First-principles data

Within r2SCAN ΔSCF on r2SCAN+rVV10 geometries, a surface Ge atom (bonded to 3 Ge, and to C of the adsorbate; 0.5 Å below the adsorbate-free surface's top heavy atom) beside intact adsorbed Pt(MeCp)Me3 on clean Ge(100)-p(2×2) surface with asymmetric dimers (adsorbed at a surface density of 0.78 × 10¹⁴ per cm²) (remark: its lab check passed, but had no case like this; partly dissociated, with a bond stretched by over 18%; a 3p hole stands in for the 3d one; at best metastable, as a reacted form is lower) is found to have a binding energy E_b of the germanium 3d5/2 level with respect to the vacuum level of the surface without adsorbates (calibrated to one measured line) of 33.90 eV, a Ge 3d5/2 chemical shift referenced to the substrate's own Ge 3d5/2 line of 0.10 eV, a Ge 3d5/2 initial-state shift vs. the substrate line of 0.04 eV and a final-state contribution to the Ge 3d5/2 core-level shift relative to the substrate peak of 0.06 eV.
Within r2SCAN ΔSCF on r2SCAN+rVV10 geometries, a surface Ge atom (bonded to 3 Si, and to Ga of the adsorbate; 0.3 Å below the adsorbate-free surface's top heavy atom) beside reacted GaMe3 (split into C2H6Ga (on Ge) and CH3 (on Si)) on uncovered (100) face of Si0.5Ge0.5, reconstructed into asymmetric dimers with primitive (2×2) periodicity (adsorbed at a surface density of 0.82 × 10¹⁴ per cm²) (remark: its lab check passed, but had no case like this; one random arrangement of the alloy; a 3p hole stands in for the 3d one; other products may be lower) is found to have a binding energy E_b of the germanium 3d5/2 level with respect to the vacuum level of the surface without adsorbates (calibrated to one measured line) of 33.81 eV, a Ge 3d5/2 chemical shift referenced to the substrate's own Ge 3d5/2 line of -0.10 eV, a Ge 3d5/2 initial-state shift vs. the substrate line of -0.17 eV and a final-state contribution to the Ge 3d5/2 core-level shift relative to the substrate peak of 0.07 eV.